HSE06 on r2SCAN+rVV10 geometries run on monoclinic (P21/c) HfO2 with Al on 6.25% of the cation sites, Gd on 6.25% of the cation sites and compensating vacancies on 3.12% of the O sites, stress-free, one quasi-random Hf28Al2Gd2O62 cell (remark: not checked against measurements; the polar phase is strongly distorted; 4f levels left out) finished: highest occupied energy level vs. that of the polar Pca2_1 polymorph, aligned on the anions = -0.01 eV, ΔE_CBM vs polar Pca21 phase (anion alignment) = -0.41 eV
HSE06 on r2SCAN+rVV10 geometries run on tetragonal (P42/nmc) HfO2 with Ho on 18.8% of the cation sites and compensating vacancies on 4.69% of the O sites, stress-free, one quasi-random Hf26Ho6O61 cell (remark: not checked against measurements; the polar phase is strongly distorted; the tetragonal cell is distorted, and is tetragonal only on average; nearer to cubic than to tetragonal; 4f levels left out) finished: highest occupied energy level vs. that of the polar Pca2_1 polymorph, aligned on the anions = 0.06 eV, ΔE_CBM vs polar Pca21 phase (anion alignment) = 0.38 eV
HSE06 on r2SCAN+rVV10 geometries run on HfO2:Sr,W (3.12 and 3.12 cat%, respectively) in the monoclinic P21/c phase, zero stress, one Hf30SrWO64 special quasirandom structure (SQS) (remark: not checked against measurements) finished: highest occupied energy level vs. that of the polar Pca2_1 polymorph, aligned on the anions = -0.02 eV, ΔE_CBM vs polar Pca21 phase (anion alignment) = -0.14 eV
HSE06 on r2SCAN+rVV10 geometries run on monoclinic (P21/c) HfO2 with Se on 3.12% of the anion sites, stress-free, Hf32O62Se2 cell (remark: not checked against measurements) finished: highest occupied energy level vs. that of the polar Pca2_1 polymorph, aligned on the anions = -0.66 eV, ΔE_CBM vs polar Pca21 phase (anion alignment) = -0.11 eV